Computed values

HISS+SOC gives Ru2RhAl3 (P4/mmm) a density of states within about 0.2 eV of the Fermi level of 0.303 states/eV per atom. r²SCAN predicts that the Zr6Al2P (10-10) surface (P-62m) (film 19.5 angstroms in thickness) has a density of states within about 0.2 eV of the Fermi level of 0.840 states/eV per atom.